Simulation summary

DFT (PBEsol) run on Ga3AlP4 [R3m], -2.4% uniaxial strain along [0001], other dimensions held finished: computed minimum direct band gap = 1.459 eV
r2SCAN meta-GGA run on Ti2CoPtNi2Zn2 [C222] finished: D(E) averaged from about 0.4 eV below to about 0.4 eV above EF = 0.460 states/eV per atom, maximum phonon frequency at Γ (simulation cell) = 313.3 1/cm, enthalpy of mixing ΔH_mix from the I4̄m2 end members TiPtNiZn and TiCoNiZn = 16.27 meV per atom
DFT-LDA run on MgCu₂SiSe₄ [Pmn2₁, orthorhombic] (remark: doubtful: it includes the strain energy of another functional's geometry) finished: ΔHf = -0.52 eV/atom
r2SCAN meta-GGA run on V2PtS4Se2 [C2/m] finished: D(E) averaged from about 0.2 eV below to about 0.2 eV above EF = 0.341 states/eV per atom, DOS spin polarization near EF = 54.20 %, max. atomic spin moment ms = 1.218 Bohr magnetons
PET-OMAD-S (machine-learned potential) run on Mo2Ga2C [P63/mmc] finished: Hill shear modulus = 40.50 GPa, modulus of elasticity (Hill average) = 110.5 GPa, elastic stiffness constant C11 = 179.9 GPa, elastic stiffness constant C12 = 74.39 GPa, elastic stiffness constant C13 = 117.8 GPa, elastic stiffness constant C33 = 323.0 GPa
optB88-vdW run on Sn₂SiGe₃ [P3m1, trigonal] finished: ΔHf = 0.11 eV/atom
MS2 run on CsKCdS₂ [P3m1, trigonal] finished: cell volume per atom = 32.5 Å³/atom
MACE-MPA-0 (machine-learned potential) run on Y₂S₂Te [P3̄m1, trigonal] finished: elastic stiffness constant C44 = 34.99 GPa, Voigt-Reuss-Hill Poisson ratio ν_VRH = 0.323, longitudinal sound speed in the polycrystalline material = 4.578 km/s, aggregate shear-wave velocity VS = 2.339 km/s, elastic Debye temperature θD = 260.3 K
LAK run on AuPt₂ [P3̄m1, trigonal] finished: ΔHf = 0.04 eV/atom
HSE06 hybrid DFT run on Cu₃InSnSe₂ [R3̄m, rhombohedral] finished: ΔHf = -0.11 eV/atom
r2SCAN meta-GGA run on B₅AlP₄As₂ [P3m1, trigonal] finished: ΔHf = -0.16 eV/atom
DSH run on RbCdTlCl₆ [P312, trigonal], with the lattice vectors of CsCdTlCl₆ finished: computed band gap Eg = 5.83 eV
r²SCAN+D3(BJ) run on In5GaSe3S3 [P3m1], +2.25% biaxial strain in the (0001) plane finished: lowest Γ-point phonon frequency excluding acoustic modes (imaginary reported as negative) = 16.55 1/cm
r2SCAN meta-GGA run on BaZn₂Ge₂ [I4/mmm, tetragonal] finished: ΔHf = -0.44 eV/atom
DFT-LDA run on WCu4 [I4/m] finished: ΔHf = 0.38 eV/atom
r2SCAN meta-GGA run on ordered AlAs₀.₅Sb₀.₅ [R3m, rhombohedral] finished: computed minimum direct band gap = 0.889 eV